crystal, space group, method, heat of formation [eV/atom]
Mo3Si4C7, R3m, DFT (r2SCAN), 0.06